Computed values

At the r2SCAN+rVV10 level, octafluorocyclobutane adsorbed on Si(100)-(2×1), with one OH and one H on each dimer, and every OH on the same side of the row (molecular adsorption, coverage 0.85 nm⁻²) shows a deformation energy of the surface of 0.05 eV, a deformation energy of the adsorbate of 0.01 eV, an interaction energy of the deformed adsorbate and surface of -0.45 eV and a nonlocal dispersion term of the adsorption energy of -0.28 eV.